Relaxed structures from a DFT study of Os on Sn's site in SnO2 (P42/mnm)

They can include metastable forms, forms that only their symmetry keeps from distorting, and reference structures, such as a clean host or a free molecule. Many lattices were held, and may come from another functional. Learned potentials proposed many of the starting structures, and made any amorphous part.

A supercell with the defect (80 O, 1 Os and 39 Sn atoms, charge +1, net moment 1 μB), relaxed in HSE06:
120
Lattice="9.5191 -4.7596 -6.4013 -4.7596 -9.5191 6.4013 -9.5191 4.7596 -6.4013" pbc="T T T"
O 0.888 -0.888 -11.26
O 1.441 -3.279 -9.609
O -1.456 -1.46 -9.599
Sn 0 -0.001 -9.595
O -3.277 1.441 -9.61
O -3.848 -5.71 -7.99
O -0.934 -3.852 -7.996
O 3.84 -3.838 -8.008
Sn -2.384 -2.381 -7.993
Sn 2.377 -2.38 -8.001
O -3.838 -0.923 -8
O 0.92 -0.922 -8.002
O -5.677 0.928 -8.006
O -3.416 -8.178 -6.401
O -1.502 -6.263 -6.401
O 3.304 -6.218 -6.401
Sn -4.768 -4.758 -6.401
Sn -0.008 -4.769 -6.402
Sn 4.751 -4.754 -6.401
O -3.306 -3.31 -6.402
O 1.456 -3.307 -6.401
O 6.218 -3.307 -6.401
O -6.219 -1.459 -6.401
O -1.457 -1.461 -6.402
Sn -4.762 0.004 -6.402
Sn 0 0 -6.401
O -8.06 1.462 -6.401
O -3.301 1.461 -6.401
O -5.647 -8.632 -4.86
O -0.947 -8.607 -4.811
O 3.85 -8.592 -4.803
Sn -7.14 -7.143 -4.809
Sn -2.381 -7.142 -4.776
Sn 2.38 -7.139 -4.801
Sn 7.14 -7.139 -4.775
O -3.848 -5.711 -4.812
O 0.909 -5.687 -4.803
O 5.707 -5.673 -4.812
O -0.935 -3.852 -4.807
O -5.681 -3.845 -4.797
O 3.84 -3.838 -4.794
Sn -7.139 -2.38 -4.8
Sn -2.384 -2.381 -4.81
Sn 2.377 -2.38 -4.802
O -8.597 -0.915 -4.796
O -3.838 -0.923 -4.802
O 0.92 -0.922 -4.8
O -5.678 0.928 -4.798
Sn -7.139 2.384 -4.809
O -1.482 -10.961 -3.208
Sn -0.005 -9.518 -3.199
Sn 4.76 -9.527 -3.2
O -3.304 -8.06 -3.197
O 1.455 -8.06 -3.204
O 6.219 -8.068 -3.192
O -6.201 -6.24 -3.208
O -1.46 -6.211 -3.193
O 3.305 -6.218 -3.204
Sn -9.525 -4.758 -3.202
Sn -4.759 -4.767 -3.202
Sn 0 -4.752 -3.2
Sn 4.765 -4.761 -3.199
O -8.064 -3.301 -3.197
O -3.3 -3.309 -3.21
O 1.44 -3.278 -3.193
O -10.979 -1.451 -3.209
O -6.214 -1.459 -3.198
O -1.456 -1.46 -3.204
Sn -9.519 0.007 -3.201
Sn -4.754 -0.001 -3.202
Sn 0 0 -3.208
O -3.278 1.442 -3.193
Sn 2.379 -11.903 -1.592
O 0.919 -10.447 -1.604
O -5.68 -8.598 -1.601
O -0.921 -8.596 -1.599
O 3.838 -8.604 -1.605
Sn -7.137 -7.14 -1.599
Sn -2.376 -7.138 -1.592
Sn 2.38 -7.139 -1.602
O -8.599 -5.681 -1.607
O -3.825 -5.667 -1.595
O 0.922 -5.674 -1.605
O -10.467 -3.847 -1.59
O -5.669 -3.832 -1.598
O -0.911 -3.808 -1.589
Sn -11.9 -2.381 -1.625
Sn -7.139 -2.38 -1.6
Sn -2.38 -2.379 -1.626
Sn 2.38 -2.376 -1.592
O -8.609 -0.927 -1.598
O -3.812 -0.913 -1.59
O 0.887 -0.886 -1.541
O -1.459 -10.98 0
O 3.299 -10.98 0
Sn 0.003 -9.523 0
O -3.302 -8.058 0
O 1.46 -8.061 0
O -10.977 -6.213 0
O -6.215 -6.212 0
O -1.454 -6.209 0
Sn -9.511 -4.765 0
Sn -4.752 -4.75 0
Sn 0.009 -4.762 0
O -8.063 -3.301 0
O -3.258 -3.255 0
O -1.342 -1.34 0
Os 0 -0.001 0
O 0.918 -10.448 1.604
O -5.68 -8.598 1.601
O -0.921 -8.596 1.599
Sn -7.137 -7.139 1.6
Sn -2.375 -7.137 1.592
O -8.599 -5.68 1.607
O -3.824 -5.666 1.595
O -0.911 -3.808 1.59
O -1.483 -10.96 3.209
O -3.304 -8.059 3.197
O -6.2 -6.241 3.208
O -5.647 -8.632 4.859
